Simulation summary

the gas-phase dissociation SnCl3(OtBu)⁻ → SnCl3⁻ + OtBu was studied in ωB97M-V//ωB97X-D3(BJ) (remark: not checked against measurements), where its dissociation energy (T = 0 K) equals 1.23 eV.
Within ωB97M-V//ωB97X-D3(BJ), the unimolecular decomposition MoBr₂(CO)⁻ → CO + MoBr₂⁻ in vacuum (remark: not checked against measurements) is found to have a dissociation energy (T = 0 K) of 0.92 eV.
Within ωB97M-V//ωB97X-D3(BJ), the CH₃CCl₂⁻ + Cl dissociation channel of gas-phase CH₃CCl₃⁻ (a loose complex of fragments) (parent molecule: 1,1,1-trichloroethane) (remark: not checked against measurements) is found to have a dissociation energy (T = 0 K) of 2.73 eV.
Within ωB97M-V//ωB97X-D3(BJ), the gas-phase dissociation SnO⁺ → Sn + O⁺ (remark: not checked against measurements; unsure, as CCSD(T) disagrees; an atom's spin-orbit lowering may be too small) is found to have a dissociation energy (T = 0 K) of 9.59 eV.
Within ωB97M-V//ωB97X-D3(BJ), removal of a neutral NH₃ fragment from TiCl₃(NH₃)⁺ in vacuum to leave TiCl₃⁺ (remark: not checked against measurements; unsure, as CCSD(T) disagrees) is found to have a dissociation energy (T = 0 K) of 2.85 eV.
the gas-phase dissociation IrCp(NCMe)⁺ → IrCp + MeCN⁺ (NCMe: acetonitrile) was studied in ωB97M-V//ωB97X-D3(BJ) (remark: not checked against measurements), where its dissociation energy (T = 0 K) equals 8.00 eV.
the gas-phase dissociation SnH(OMe)3⁺ → Sn(OMe)3⁺ + H was studied in ωB97M-V//ωB97X-D3(BJ) (remark: not checked against measurements), where its dissociation energy (T = 0 K) equals 1.44 eV.
Within ωB97M-V//ωB97X-D3(BJ), the gas-phase dissociation PHMe⁻ → PMe + H⁻ (remark: not checked against measurements) is found to have a dissociation energy (T = 0 K) of 3.34 eV.
Within ωB97M-V//ωB97X-D3(BJ), the gas-phase dissociation Ti(CF3)(OMe)3⁺ → Ti(CF3)(OMe)2 + OCH3⁺ (rearranged) (remark: not checked against measurements) is found to have a dissociation energy (T = 0 K) of 2.24 eV.
Within ωB97M-V//ωB97X-D3(BJ), bond cleavage in isolated RuH₂(PF₃)₃⁻ giving RuH₂(PF₃)₂ + PF₃⁻ (remark: not checked against measurements) is found to have a dissociation energy (T = 0 K) of 4.31 eV.
Within ωB97M-V//ωB97X-D3(BJ), the gas-phase dissociation MoCpCl(CO)3⁺ → MoCl(CO)3 + Cp⁺ (remark: not checked against measurements) is found to have a dissociation energy (T = 0 K) of 4.43 eV.
Within ωB97M-V//ωB97X-D3(BJ), the gas-phase dissociation Sn(O2CH)⁻ (rearranged) → Sn⁻ + O2CH (remark: not checked against measurements) is found to have a dissociation energy (T = 0 K) of 3.96 eV.